DFT results

We ran r2SCAN+D3(BJ)-ATM on Cd$_{3}$Ga$_{4}$InZn$_{4}$ (I4mm) and found that its near-Fermi-level density of states (DOS, window half-width ≈ 0.4 eV) is 0.316 states/eV per atom and its E$_{mix}$ (ref. ZnInGa and ZnCdGa, both P4/nmm) is -0.259 meV atom⁻¹.
When NbSe$_{8}$Sn$_{2}$Zr (Pm) is calculated with r2SCAN+D3(BJ), the average nearest-neighbor distance around Se (CN = 3) is 2.696 Å.
When As substituting for Si in Ca2Pd3Si (R-3m) (1 in 4) is calculated with HSE, the near-Fermi-level density of states (DOS, window half-width ≈ 0.4 eV) is 0.296 states/eV per atom.
When a neutral Zr-on-Nb antisite defect in C$_{2}$N$_{2}$NbZr$_{3}$ (R$\bar{3}$m) (pure-element reservoirs, 32-atom supercell) is calculated with GGA-PBEsol, the E$_{f}$ is -0.48 eV.
When Hf replacing Ta (10-fold site) in Ni$_{3}$Ta$_{2}$ (P4/nmm) (substituted fraction x = 1/16) is calculated with HSE, the substitutional energy is -0.41 eV.
We ran r²SCAN on the CrFe$_{3}$Sb$_{4}$ (10$\bar{1}$0) surface (P$\bar{3}$m1) (3.4-Å-thick slab) (remark: doubtful: it includes the strain energy of another functional's geometry) and found that its specific surface energy is 0.70 J/m².
When Hg replacing Ga (9-fold site) in Ga$_{4}$LaPt$_{6}$ (P$\bar{6}$m2) (substituted fraction x = 1/12) is calculated with MS-PBEl (remark: doubtful: it includes the strain energy of another functional's geometry), the substitutional energy is 2.77 eV.
When Bi replacing Se (site 3 of 3) in Cd$_{5}$S$_{3}$Se$_{3}$Zn (R3) (substituted fraction x = 1/12) is calculated with DD-r2SCANH (remark: doubtful), the computed maximum bandgap in the neighbourhood of the Fermi energy is 0.939 eV and the computed highest occupied to lowest unoccupied eigenvalue gap is 0.939 eV.
When Mn replacing Sc in IrNi$_{3}$Sc$_{2}$ (R$\bar{3}$m) (substituted fraction x = 1/8) is calculated with SevenNet-0 (machine-learned potential), the substitutional energy is 1.75 eV.
When Ni replacing Co in Co$_{3}$CuS$_{8}$ (R$\bar{3}$) (substituted fraction x = 1/6) is calculated with PBEsol+DMFT, the largest long-lived d-shell local moment in the paramagnetic state is 0.449 μB and the maximum short-time (τ = 0) d-shell moment is 1.420 μB.
We ran GGA-PBEsol on Ir replacing Ru in Ba$_{3}$NiO$_{9}$Ru$_{2}$ (P$\bar{3}$m1) (substituted fraction x = 1/4) (remark: not the ground state; doubtful) and found that its substitutional energy is 0.92 eV.
We ran r²SCAN on AlCrPt$_{2}$ (P4/mmm) and found that its formation enthalpy is -0.74 eV atom⁻¹.
We ran PET-OMat-S (machine-learned potential) on Ba$_{2}$Ni$_{3}$P$_{8}$Pd (P$\bar{4}$m2) (remark: doubtful: the cell and its end members may not have kept one structure) and found that its E$_{mix}$ (ref. BaPd$_{2}$P$_{4}$ and BaNi$_{2}$P$_{4}$, both I4/mmm) is 4.955 meV atom⁻¹.
We ran PET-OMat-S (machine-learned potential) on AlLa$_{5}$Zn$_{4}$ (P4/mmm) and found that its incompressibility is 45 GPa.
We ran r²SCAN on the ClNaO$_{2}$ (100) surface (C2/c) (11.6-Å-thick slab) and found that its electron affinity χ is 2.38 eV.
When the InRh$_{2}$Sn (100) surface (I4/mmm) (6.5-Å-thick slab) is calculated with SCAN+rVV10, the electron work function is 4.67 eV.